First-principles data

crystal  system  method  remark  result
an O vacancy near the interface of HfO2/SiO2 on Si0.75Ge0.25(001) strained to Si  0.7 Å into the amorphous SiO2 from interface 1, the upper (001) face of Si0.75Ge0.25 against SiO2, total charge 0, reaction: Si-Si + HF → Si-F + H-Si  RPBE  one path at one site in one model; not checked against measurements  forward activation energy 1.15 eV
near-interface O vacancy in SiO2/Si(110)  0.1 Å into the Si from interface 1, total charge 0, reaction: Si-Si + H2 → Si-H + H-Si  r2SCAN  one path at one site in one model; not checked against measurements  forward activation energy 2.19 eV; activation energy for the reverse reaction, Ea,r 2.40 eV; reaction energy ΔEr (EFS − EIS) -0.21 eV
regular Si-O bond near the interface of SiO2-covered Si0.5Ge0.5(001) strained to the Si lattice constant  0.6 Å into the Si0.5Ge0.5 from interface 1, total charge 0, reaction: Si-O + NH3 → Si-NH2 + H-O  r²SCAN+rVV10  one path at one site in one model; the bonds that change differ from those named; more than one step, with one saddle converged; not checked against measurements  forward activation energy 1.77 eV; activation energy for the reverse reaction, Ea,r 0.26 eV
SiO2 on Si0.75Ge0.25(001) strained to Si  Si dangling bond (backed by two Si and one Ge, a model of the Pb1 centre) near the interface, 1.0 Å into the Si0.75Ge0.25 from interface 1, total charge 0, reaction: Si• + NH3 → Si-NH2 + H  r²SCAN+rVV10  one path at one site in one model; the bonds that change differ from those named; the released atom ends up bonded, not free; not checked against measurements  forward activation energy 1.69 eV
near-interface Si dangling bond (back bonds: 2 Si, 1 O) in HfO2 on Si(001)  0.6 Å into the Si from interface 2, the lower (001) face of Si against HfO2, total charge 0, reaction: Si-H + H2O → Si-OH + H2  HISS  one path at one site in one model; more than one step, with one saddle converged; not checked against measurements  forward activation energy 1.90 eV; activation energy for the reverse reaction, Ea,r 2.68 eV
near-interface C dangling bond with three Si back-bonds at SiO2 on both polar faces of 4H-SiC, in model 2  0.8 Å into the 4H-SiC from interface 2, the C face, (000-1), of 4H-SiC against SiO2, total charge 0, reaction: C• + H2 → C-H + H  LC-ωPBE  one path at one site in one model; the start is hardly a minimum; the same calculation in HSE06 missed its lab check  forward activation energy 0.07 eV; reaction energy ΔEr (EFS − EIS) -0.34 eV
O dangling bond with a single Al back neighbor near the interface of an amorphous Al2O3 film on monolayer MoS2  0.9 Å into the amorphous Al2O3 from interface 2, total charge 0, reaction: O-H + H′2 → O-H′ + HH′  HISS  one path at one site in one model; not checked against measurements  forward activation energy 1.79 eV; activation energy for the reverse reaction, Ea,r 1.79 eV; reaction energy ΔEr (EFS − EIS) 0.00 eV
a regular Al-O bond near the interface of amorphous Al2O3 on monolayer WSe2  1.8 Å into the amorphous Al2O3 from interface 1, total charge 0, reaction: among the atoms of Al-O + HF, a step that breaks Al-O and O-H and forms Al-F and O-H  RPBE  one path at one site in one model; a more direct path may be much lower; may include a change elsewhere in the stack; the top is that of the reactants' approach, before the bond breaks; not checked against measurements  forward activation energy 0.59 eV; activation energy for the reverse reaction, Ea,r 0.01 eV
regular Ga-O bond near the interface of Al2O3-covered In0.5Ga0.5As(110)  0.0 Å into the amorphous Al2O3 from interface 1, the upper (110) face of In0.5Ga0.5As against Al2O3, total charge 0, reaction: Ga-O + H2 → Ga-H + H-O  r2SCAN  one path at one site in one model; not checked against measurements  forward activation energy 0.60 eV; activation energy for the reverse reaction, Ea,r 0.27 eV; reaction energy ΔEr (EFS − EIS) 0.34 eV
regular oxygen atom near the interface of amorphous Al2O3 on SnO(001)  2.7 Å into the amorphous Al2O3 from interface 1, total charge +1, reaction: O-H → H on another O, sought towards the channel's middle  HISS  one path at one site in one model; not checked against measurements  forward activation energy 0.86 eV; activation energy for the reverse reaction, Ea,r 2.33 eV; reaction energy ΔEr (EFS − EIS) -1.47 eV
O vacancy near the interface of HfO2/SiO2 on Si(110)  0.4 Å into the amorphous SiO2 from interface 3, the second interface of SiO2 with HfO2, total charge 0, reaction: Si-Si + H2 → Si-H + H-Si  r2SCAN  one path at one site in one model; the reactants have a lower arrangement; not checked against measurements  forward activation energy 2.18 eV; reaction energy ΔEr (EFS − EIS) -0.26 eV
threefold-coordinated As atom (two Ga neighbors, one Al neighbor, one dangling bond) near the Al2O3/As-terminated GaAs(001) interface  1.0 Å into the GaAs from interface 2, the lower As-terminated (001) face of GaAs against Al2O3, total charge 0, reaction: As• + NH3 → As-NH2 + H  HSE06  one path at one site in one model; the released atom ends up bonded, not free; not checked against measurements  forward activation energy 1.43 eV; activation energy for the reverse reaction, Ea,r 1.52 eV; reaction energy ΔEr (EFS − EIS) -0.09 eV